{"formula": "boron in-diffusion at the stepped Mo(321) surface", "case": "1.8 B atoms/nm², from its most stable site on the surface to that up to 2.15 Å deep", "xc": "r2SCAN+rVV10 on rescaled rev-vdW-DF2 geometries", "remark": "not checked against measurements", "overall barrier (without zero-point energy) [eV]": 2.31}
{"formula": "O-enriched Mo(110)/a-Al2O3/Mo(110) stack (+6.2 O/nm²)", "case": "interface 1", "xc": "r2SCAN", "remark": "one small model of the interface", "areal density of Mo-O bonds from electrode to oxide [per nm²]": 30.3, "mean length of Mo-O bonds from electrode to oxide [Å]": 2.19}
{"formula": "F⁻ attack on a SiF3-OSiH3 cluster representing SiO2 with Si–O bond rupture in aqueous medium", "case": "3 further explicit waters, etchant at 1 mol/L, associative path", "xc": "r2SCAN-D4/SMD//B3LYP-D4", "remark": "this method missed its lab check; no saddle was found, so a constrained structure stands in for it; in ωB97M-V/SMD it lies below a neighboring minimum, so is no barrier from that side", "Gibbs energy of the first transition state relative to the separated reactants (Si-F forms, 25 °C) [kJ/mol]": 24.1}
{"formula": "SrMg2Pd", "sg": "No. 63", "case": "r2SCAN structure, axes a < c < b", "xc": "HSE06 + Boltzmann transport with a constant relaxation time", "remark": "the same calculation in r2SCAN missed its lab check on Hall coefficients for a constant mean free path; a component's sign depends on the scattering that is assumed; so anisotropic that a polycrystal's value can lie far from the mean", "ordinary weak-field Hall coefficient at 295 K (negative if electron-like) (field along a) [×10⁻¹⁰ m³/C]": -1.87, "ordinary weak-field Hall coefficient at 295 K (negative if electron-like) (field along b) [×10⁻¹⁰ m³/C]": 0.157, "ordinary weak-field Hall coefficient at 295 K (negative if electron-like) (field along c) [×10⁻¹⁰ m³/C]": 0.706, "ordinary weak-field Hall coefficient at 295 K (negative if electron-like) (averaged over directions) [×10⁻¹⁰ m³/C]": -0.335}
{"formula": "missing oxygen atom in amorphous In-Ga oxide with an In-to-Ga atomic ratio of 3:1", "case": "180-atom sample no. 5", "xc": "r2SCAN", "remark": "a learned potential made the glass; not checked against measurements; corrected for the glass's own relaxation", "long-range migration barrier from the deepest site (charge +2) [eV]": 1.43}
{"formula": "NH2/NH-terminated amorphous Si3N4 (4.3 NH2/nm², 4.3 NH/nm²)", "case": "reaction N-H* + SiMe2(NMe2)2 → N-SiMe2(NMe2)* + HNMe2 (SiMe2(NMe2)2 = bis(dimethylamino)dimethylsilane), 1.16 nm² cell", "xc": "r2SCAN+rVV10", "remark": "one patch of a glass that a learned potential made; the slab has a lower form", "H-N distance at the transition state (a bond that the reaction forms) [Å]": 1.07, "Si-N distance at the transition state (a bond that the reaction forms) [Å]": 2.45, "N-H distance at the transition state (a bond that the reaction breaks) [Å]": 1.69, "Si-N distance at the transition state (a bond that the reaction breaks) [Å]": 1.91, "lower bound on the transition state's imaginary frequency [cm-1]": 146, "zero-point correction to the transition-state energy (relative to the separated reactants) [eV]": 0.07}
{"formula": "Ir(CH2CHCH2)3* → Ir(CH2CHCH2)2* + CH2CHCH2* on Ir(211)", "xc": "optB88-vdW//rev-vdW-DF2", "remark": "this method puts whole depositions too far uphill", "reaction energy (each species adsorbed separately) [eV]": -1.48}
{"formula": "Ru(PF3) on the Ru/Si-terminated CsCl-type RuSi(110) surface", "xc": "rev-vdW-DF2", "shortest bond from adsorbate Ru to surface Si [Å]": 2.27, "shortest bond from adsorbate Ru to surface Ru [Å]": 2.71, "Ru-P bond length within the adsorbate [Å]": 2.22, "F-P bond length within the adsorbate [Å]": 1.59}
{"formula": "HfZrO4 (hafnium zirconate)", "sg": "No. 4", "case": "Cu_Zr center, an ordered alloy", "xc": "HSE06", "remark": "less sure for a partly filled d or f shell; the host's gap may be too narrow; this method missed its lab check", "transition level above valence band (+1/-1) [eV]": 1.24, "transition level below conduction band (+1/-1) [eV]": 4.51, "transition level above valence band (-1/-2) [eV]": 1.42, "transition level below conduction band (-1/-2) [eV]": 4.33, "transition level above valence band (-2/-3) [eV]": 4.02, "transition level below conduction band (-2/-3) [eV]": 1.73}
{"formula": "amorphous SiO2 surface at a coverage of 4.1 OH per nm²", "case": "C atom (in a molecule with no bond to the surface; bonded to 3 H and C; one of 4 alike) of intact adsorbed Si(OEt)4, coverage 0.69 per nm²", "xc": "HSE06 ΔSCF on r2SCAN+rVV10 geometries", "remark": "not checked against measurements; one small patch, and a learned potential made the glass; the surface is metastable, as it has a lower form", "core-level C 1s binding-energy shift (relative to C bonded to 3 H and C in gaseous Si(OEt)4) [eV]": -0.01}
{"formula": "monoclinic gallia", "case": "O_i–H_i complex, charge -1, C1 but nearly Cs symmetry, local vibrational mode: the 3rd highest of 5, a bend or wag of H across its bond to O", "xc": "PBEsol at r2SCAN's lattice", "harmonic wavenumber [cm-1]": 1046}
{"formula": "a shorted capacitor of tetragonal (P4mm) PbTiO3 (001) between Rh(001) electrodes", "case": "17 cation planes thick, ending in PbO, fcc Rh strained to fit the film, abrupt single-domain model", "xc": "PBEsol with a finer k-mesh on r2SCAN+rVV10 geometries", "remark": "the same calculation in r2SCAN+rVV10 missed its lab check; includes any change in the interface's bonding", "change in the electron barrier on polarization switching (pointing away from the electrode minus toward it) [eV]": 0.20}
{"formula": "gas-phase reaction SnCl4 + NH3 → SnCl3(NH2) + HCl", "xc": "ωB97M-V//PBE0-D3(BJ)", "remark": "not checked against measurements", "reaction enthalpy at 298 K [kJ/mol]": 66.8, "Gibbs energy of reaction at 298 K and 1 bar [kJ/mol]": 60, "Gibbs energy of reaction at 500 K and 1 bar [kJ/mol]": 55, "Gibbs energy of reaction at 700 K and 1 bar [kJ/mol]": 50}
{"formula": "the reaction 2 TaI5(g) + 11 Al(CH3)3(g) → Ta2Al(s) + 10 Al(CH3)2I(g) + 13 CH3(g)", "xc": "ωB97M(2) with measured sublimation enthalpies and rev-vdW-DF2's formation energy of the solid", "remark": "the same calculation in ωB97M-V missed its lab check", "reaction enthalpy at 298 K [eV]": 17.58}
{"formula": "short-circuited thin-film capacitor of (001)-oriented P4mm PbTiO3 contacted by the SrO planes of two SrRuO3(001) electrodes", "case": "17 cation planes thick, ending in TiO2, at -1% biaxial strain, cubic perovskite SrRuO3 strained to fit the film, abrupt single-domain model, planes counted from the interface that the polarization points away from", "xc": "r2SCAN+rVV10", "remark": "not checked against measurements", "mean cation Bader charge in cation plane 7 [e]": 2.31, "mean cation Bader charge in cation plane 8 [e]": 1.44, "mean cation Bader charge in cation plane 9 [e]": 2.31, "mean cation Bader charge in cation plane 10 [e]": 1.44, "mean cation Bader charge in cation plane 11 [e]": 2.31, "mean cation Bader charge in cation plane 12 [e]": 1.44}
{"formula": "OH-terminated amorphous HfO2 (6.7 OH nm⁻²)", "case": "band of the O-H stretch of hydrogen-bonded OH bonded to two Hf (the lower in wavenumber of 2 such; one mode per cell), 1.2 nm² cell", "xc": "rev-vdW-DF2", "remark": "one small patch, and a learned potential made the glass", "mean length of the stretching bonds [Å]": 1.036}
{"formula": "Si (elemental silicon)", "case": "Re_i center, charge 0, spin 1/2, about D2 symmetry, nucleus: Si with 4 Si at 2.35 to 2.39 Å and 1 Re at 2.72 Å, 2.72 Å from the atom with the most spin, mean of 2 alike, the lower in isotropic coupling's size of 2 such", "xc": "r2SCAN on HSE06 geometries", "remark": "sensitive to the k-mesh", "net spin on the atom (in its Voronoi cell) [electrons]": 0.004}
{"formula": "SiF4(ads) on TiSi2(021) (C49 structure, Si termination, a < c < b)", "xc": "rev-vdW-DF2", "longest F-Si bond length within the adsorbate [Å]": 1.58}
{"formula": "CH2C(CH2)N adsorbed on Ni-terminated δ-Ni2Si(100) (axes b < a < c)", "xc": "rev-vdW-DF2", "shortest bond from adsorbate C to surface Ni [Å]": 2.02, "shortest bond from adsorbate N to surface Si [Å]": 1.88, "shortest bond from adsorbate N to surface Ni [Å]": 1.88, "longest C-H bond length within the adsorbate [Å]": 1.10, "longest C-C bond length within the adsorbate [Å]": 1.46, "C-N bond length within the adsorbate [Å]": 1.40}
{"formula": "wurtzite AlN co-doped with Mg (25% of cation sites) and Ti (25% of cation sites)", "case": "stress-free, one quasi-random Al24Mg12Ti12N48 cell", "xc": "HSE06", "remark": "the same calculation in r2SCAN+rVV10 missed its lab check", "optical permittivity perpendicular to c": 4.95, "optical permittivity along c": 5.19}
{"formula": "Ru in place of one Cu atom 3.6 Å below the Cu(100) surface", "xc": "r2SCAN+rVV10 on rescaled rev-vdW-DF2 geometries", "remark": "the same calculation in rev-vdW-DF2 missed its lab check on pure metals", "substitution energy (Ru taken from solid Ru, Cu returned to solid Cu) [eV]": 1.04, "segregation energy (from the like site 5.4 Å deep, negative if this site is favored) [eV]": 0.05}
{"formula": "GaP (gallium(III) phosphide)", "case": "Si_i center, charge +2, no free-carrier scattering, 1e20 defects/cm³", "xc": "r2SCAN + T-matrix and Boltzmann transport", "remark": "this method missed its lab check on dopants that give free carriers; the defect's scattering is probably a little low", "reduction of the lattice thermal conductivity at 300 K [%]": 47, "added thermal resistivity at 300 K [m K/kW]": 8.6}
{"formula": "monoclinic ZrO2(-111), hydroxylated (4.5 bridging OH per nm²)", "case": "reaction [C4H10O3P]H* + HfCl4 → [C4H10O3P]HfCl3* + HCl at a full inhibitor layer of butylphosphonic acid (bound by BuPO3H2 + OH* → PC4H10O3* + H2O; 4.5 per nm²), less one molecule per cell,, 1.33 nm² cell", "xc": "HSE06-D3(BJ)//r2SCAN+rVV10", "remark": "not checked against measurements; a chelated product may be lower; the reference layer relaxed to a lower form", "reaction energy (from the separated reactants to the separated products) [eV]": -1.11}
{"formula": "GaAs (gallium(III) arsenide)", "case": "Va_As center, net spin 0 μB at charge +3 and 1 μB at charge +2", "xc": "DD-r2SCAN", "remark": "one charge is never the lowest (negative U); such values missed their lab check", "vertical emission energy if radiative (electron capture at charge +3) [eV]": 0.83, "vertical photoionization energy (hole release from charge +3) [eV]": 0.52}
{"formula": "B-Nb2O5", "sg": "C2/c", "case": "Y on Nb's site", "xc": "HSE06", "remark": "the host's gap is unsure", "transition level above valence band (0/-2) [eV]": 1.58, "transition level below conduction band (0/-2) [eV]": 2.60}
{"formula": "gas-phase dissociation n-C3F7I⁻ → CF3CF2CFI⁻ + F", "case": "parent molecule: heptafluoro-1-iodopropane", "xc": "ωB97M-V//ωB97X-D3(BJ)", "remark": "not checked against measurements", "dissociation energy at 0 K [eV]": 3.93}
{"formula": "(CH3)3CN(ads) on tetragonal MoSi2(112), Si termination", "case": "1.65 nm² cell", "xc": "rev-vdW-DF2", "remark": "the surface itself rearranges", "work function (4.2 per nm²) [eV]": 3.19, "mean Bader charge per adsorbate (4.2 per nm²) [e]": -1.43}
{"formula": "alpha-aluminium oxide", "case": "Hf_Al center", "xc": "DD-RSH-CAM", "distance from the Hf atom to its nearest neighbour, O (charge +1) [Å]": 1.97, "displacement of the Hf atom from the lattice site (charge +1) [Å]": 0.11, "distance from the Hf atom to its nearest neighbour, O (charge 0) [Å]": 2.02, "displacement of the Hf atom from the lattice site (charge 0) [Å]": 0.14, "distance from the Hf atom to its nearest neighbour, O (charge -1) [Å]": 2.03, "displacement of the Hf atom from the lattice site (charge -1) [Å]": 0.23}
{"formula": "gaseous MoH(CO)", "case": "name: carbonylhydridomolybdenum", "xc": "CCSD(T)//ωB97X-D3(BJ)", "remark": "not checked against measurements; spin-contaminated", "vertical electron affinity [eV]": 0.74}
{"formula": "Ca3Rh8B6", "sg": "No. 69", "case": "r2SCAN structure, axes a < b < c", "xc": "PBEsol", "ballistic conductance per area (across the (001) plane) [×10¹⁵ S/m²]": 0.361, "ballistic conductance per area (across the (100) plane) [×10¹⁵ S/m²]": 0.368, "ballistic conductance per area (across the (010) plane) [×10¹⁵ S/m²]": 0.308, "ballistic conductance per area (across the (110) plane) [×10¹⁵ S/m²]": 0.354, "ballistic conductance per area (across the (101) plane) [×10¹⁵ S/m²]": 0.377, "ballistic conductance per area (across the (011) plane) [×10¹⁵ S/m²]": 0.348}
{"formula": "CuAl2", "sg": "I4/mcm", "case": "I migration by the interstitial mechanism, on the way I takes a site of Al and pushes that atom out, at the highest saddle for diffusion in three dimensions, I next to 4 Cu and 5 Al, host Al displaced off the lattice sites", "xc": "r2SCAN", "shortest I-Cu distance [Å]": 2.63, "shortest I-Al distance [Å]": 2.86, "distance of I from the nearest ideal Al site (a vacated one) [Å]": 0.80}
{"formula": "MgIn3", "sg": "Pm-3m", "case": "r2SCAN structure", "xc": "HSE06", "ballistic conductance per area (across the (001) plane) [×10¹⁵ S/m²]": 0.787, "ballistic conductance per area (across the (110) plane) [×10¹⁵ S/m²]": 0.801, "ballistic conductance per area (across the (111) plane) [×10¹⁵ S/m²]": 0.784}